Task: estimate the HSE06-D3(BJ)//r2SCAN+rVV10 result for the reaction Mn* + Cl* + H(Me2amd)(g) → Mn(Me2amd)* + HCl(g) (Me2amd = N,N'-dimethylacetamidinate) at a top Mn atom (originally bonded to 5 Cl) on (10-14) facet of MnCl2 (surface unit cell of 1.58 nm²) (remark: not checked against measurements).
Answer: reaction energy of the ligand's uptake 0.50 eV

Task: estimate the LAK on r2SCAN geometries result for an O atom (bonded to 1 In and 3 Zn; 3.84 Å from the defect) at two interstitial H from a split H2 (charge 0; as one H on metal and a hydroxyl; the metals nearest to either H are Zn at 1.6 Å, Zn at 2.3 Å, Zn at 2.4 Å, Zn at 2.4 Å and Zn at 2.6 Å) in amorphous In-Zn oxide (In:Zn = 1:3) (remark: such values missed their lab check; a learned potential made the glass).
Answer: quadrupole coupling C_Q of ¹⁷O 1.94 MHz

Q: What does GGA-PBEsol give for a kink in the B step (close-packed, with a triangular microfacet) on the (111) surface of Co [Fm-3m] (unreconstructed, from the vicinal (9 11 5) surface with kinks 6.1 Å apart and terraces 7.1 Å wide, mean over the Co atoms with 9 neighbours within 2.94 Å)?
A: The outward displacement from the bulk site (normal to the vicinal surface) is -0.05 Å, the mean change in its bond lengths from the bulk is -1.1 %, the centre of its occupied d states (relative to the Fermi level) is -2.10 eV and the atomic magnetic moment is 1.71 μB.

Q: What does HSE06 on r2SCAN geometries give for an O atom (bonded to 4 In; 3.11 Å from the defect) at an O vacancy holding two H (charge 0; as two H on metals; the missing O was bonded to 3 In; nearest metals In at 1.8 Å, In at 2.3 Å, In at 2.4 Å, In at 3.1 Å and In at 3.3 Å) in amorphous In-Zn mixed oxide with a molar In-to-Zn ratio of 5:1 (remark: such values missed their lab check; a learned potential made the glass)?
A: The quadrupole coupling C_Q of ¹⁷O is -2.90 MHz.